First-principles data

Compound & Space group & Method & Result \\
\hline
KPbLaBr$_6$ & P$\bar{3}$1c & r2SCAN + SOC & valence spin splitting 0.00 meV; valence spin splitting coefficient α 0.00 eV Å; conduction spin splitting 0.00 meV; conduction spin splitting coefficient α 0.00 eV Å \\
RbLi2PaBr8 & C2/m & r2SCAN + SOC & valence spin splitting 0.00 meV; valence spin splitting coefficient α 0.00 eV Å; conduction spin splitting 0.00 meV; conduction spin splitting coefficient α 0.00 eV Å \\
SrCaU2O8 & R-3m & r2SCAN + SOC & valence spin splitting 0.00 meV; valence spin splitting coefficient α 0.00 eV Å; conduction spin splitting 0.00 meV; conduction spin splitting coefficient α 0.00 eV Å \\
RbNaBi$_2$O$_4$ & C2 & r2SCAN + SOC & valence spin splitting 0.00 meV; valence spin splitting coefficient α 0.06 eV Å; conduction spin splitting 97 meV \\